| formula | symmetry | case | theory | remark | result |
|---|---|---|---|---|---|
| OsGe (osmium germanide) | P213 | -0.8% (111) biaxial strain | HSE06@PBE | - | theoretical electronic band gap 0.76 eV |
| BiSbSe3 | C2/m | - | r2SCAN+D3(BJ) | doubtful: it includes the strain energy of another functional's geometry | heat of formation -0.30 eV/atom |